First-principles data

GGA-PBEsol gives antipolar orthorhombic (Pbca) HfO2 with Sr on 6.25% of the cation sites and W on 6.25% of the cation sites (stress-free, one quasi-random Hf28Sr2W2O64 cell) (remark: not checked against measurements) an energy relative to the polar Pca21 phase of -14.5 meV per formula unit. r2SCAN meta-GGA predicts that Pbcn-phase HfO₂ with Ca and Ta substituting 3.12% and 6.25% of the cations, respectively (relaxed lattice parameters and positions (zero stress), one Hf₂₉Ta₂CaO₆₄ SQS, no configurational averaging) (remark: not checked against measurements) has an energy relative to the polar Pca21 phase of 16.3 meV per formula unit.